First-principles data

According to r²SCAN, a Ga atom (bonded to 4 O; 3.68 Å from the defect) at an O vacancy (charge 0; the missing O was bonded to 3 Ga; nearest metals Ga at 1.5 Å, Ga at 1.5 Å, Ga at 3.4 Å, Ga at 3.7 Å and Ga at 3.7 Å) in amorphous In-Ga oxide (In:Ga = 1:5) (remark: not checked against measurements; a learned potential made the glass; includes a lasting rearrangement of the glass; with the core hole its sign may differ) has a Ga 1s binding energy shift in the initial-state approximation, relative to the Ga mean in the pristine film of 0.20 eV and an initial-state chemical shift of the Ga 1s XPS binding energy from the same atom's defect-free value of -0.05 eV.